First-principles data

| formula | space group | case | theory | remark | result |
|---|---|---|---|---|---|
| Pt3S2Se2Te2 | P3m1 | - | r2SCAN+rVV10 | doubtful: the k-mesh, or the interpolation on it, may be too coarse | mean density of states in a window of roughly ±0.2 eV centred on EF 0.208 states/eV per atom |
| YbBiO2 | R-3m | - | SCAN | - | mean density of states in a window of roughly ±0.2 eV centred on EF 0.277 states/eV per atom; average Fermi velocity 5.408 10⁵ m/s |
| NbGeO4 | Cmmm | - | v2-sregTM | - | mean density of states in a window of roughly ±0.2 eV centred on EF 0.251 states/eV per atom |
| Ni4CoFe3 | C2/m | on the lattice of Fe3CoPd4 | DFT-PBEsol | doubtful | mean density of states in a window of roughly ±0.2 eV centred on EF 0.912 states/eV per atom; spin polarisation in the vicinity of the Fermi level -62.33 % |